With ωB97X-D3(BJ), we obtain for the reactant complex of the gas-phase abstraction Ir(EtCp)(CO)2 + NH2 → Ir(cyclo[C(CHCH3)CHCHCHCH])(CO)2 + NH3 (in the doublet electronic state) a molar entropy at 298 K and 1 bar referenced to the isolated reactants of -123.9 J/(mol K), an iridium–nitrogen interatomic distance for the additional bond joining the reactants of 3.17 angstrom, an Ir-N Mayer bond order (extra bond between the reactants) of 0.13, a Hirshfeld charge of the first reactant fragment of 0.05 e and an excess of spin-up over spin-down electrons on the first reactant's atoms of 0.10. Calculations on the prereaction complex for gas-phase formation of W(PH2)Br4 and HBr from WBr5 and PH3 by protonolysis (in the doublet electronic state) with ωB97X-D3(BJ) yield a molar entropy at 298 K and 1 bar referenced to the isolated reactants of -163.7 J/(mol K), a Hirshfeld charge of the first reactant fragment of -0.25 e and an excess of spin-up over spin-down electrons on the first reactant's atoms of 1.00. With ωB97X-D3(BJ), we obtain for the reactant complex of the gas-phase ligand exchange NbH3Cl2 + BH3 → NbH4Cl + BH2Cl (singlet) a molar entropy at 298 K and 1 bar referenced to the isolated reactants of -147.0 J/(mol K), a niobium–boron interatomic distance for the additional bond joining the reactants of 2.17 angstrom, a Nb-B Mayer bond order (extra bond between the reactants) of 0.68, a niobium–hydrogen interatomic distance for the additional bond joining the reactants of 2.01 angstrom, a Nb-H Mayer bond order (extra bond between the reactants) of 0.25 and a hydrogen–boron interatomic distance for the additional bond joining the reactants of 1.28 angstrom. Calculations on the product complex of the gas-phase ligand exchange Ir(hfac)(CO)2 + Al(CH3)3 → Ir(CH3)(CO)2 + Al(hfac)(CH3)2 (singlet; hfac: hexafluoroacetylacetonate) with ωB97X-D3(BJ) yield a molar entropy at 298 K and 1 bar referenced to the isolated reactants of -188.2 J/(mol K), an iridium–aluminum interatomic distance for the additional bond joining the reactants of 2.36 angstrom, an Ir-Al Mayer bond order (extra bond between the reactants) of 0.86, an iridium–carbon interatomic distance for the additional bond joining the reactants of 2.13 angstrom, an Ir-C Mayer bond order (extra bond between the reactants) of 0.78 and a Hirshfeld charge of the first reactant fragment of -0.02 e. With ωB97X-D3(BJ), we obtain for the reactant complex of the gas-phase oxidative addition MoCp2 + N2H4 → Mo(NH2)2Cp2 (triplet electronic state) a molar entropy at 298 K and 1 bar referenced to the isolated reactants of -126.5 J/(mol K), a Hirshfeld charge of the first reactant fragment of 0.04 e and an excess of spin-up over spin-down electrons on the first reactant's atoms of 1.97. With ωB97X-D3(BJ), we obtain for the product complex of the gas-phase abstraction Al(N(CH3)2)3 + NH2 → Al(CH3NCH2)(N(CH3)2)2 + NH3 (in the doublet electronic state) a molar entropy at 298 K and 1 bar referenced to the isolated reactants of -124.8 J/(mol K), an aluminum–nitrogen interatomic distance for the additional bond joining the reactants of 2.05 angstrom, an Al-N Mayer bond order (extra bond between the reactants) of 0.60, a Hirshfeld charge of the first reactant fragment of -0.13 e and an excess of spin-up over spin-down electrons on the first reactant's atoms of 0.99. With ωB97X-D3(BJ), we obtain for the reactant complex of the gas-phase reaction Mo(MeCp)(CO)(NO) + Si(NH2)(OSiH3)3 → MoH(NHSi(OSiH3)3)(MeCp)(CO)(NO) (singlet; second reactant: a molecular model of an amino group on oxide; surface modeled: silicon oxynitride) a molar entropy at 298 K and 1 bar referenced to the isolated reactants of -223.4 J/(mol K), a molybdenum–silicon interatomic distance for the additional bond joining the reactants of 2.47 angstrom, a Mo-Si Mayer bond order (extra bond between the reactants) of 0.74, a molybdenum–hydrogen interatomic distance for the additional bond joining the reactants of 1.73 angstrom, a Mo-H Mayer bond order (extra bond between the reactants) of 0.60 and a Hirshfeld charge of the first reactant fragment of 0.20 e. With ωB97X-D3(BJ), we obtain for the prereaction complex for gas-phase formation of In(CH3)F2 and CH4 from In(CH3)2F and HF by protonolysis (total electron spin 0) a molar entropy at 298 K and 1 bar referenced to the isolated reactants of -134.6 J/(mol K), a fluorine–hydrogen interatomic distance for the additional bond joining the reactants of 1.32 angstrom, a F-H Mayer bond order (extra bond between the reactants) of 0.30 and a Hirshfeld charge of the first reactant fragment of 0.08 e.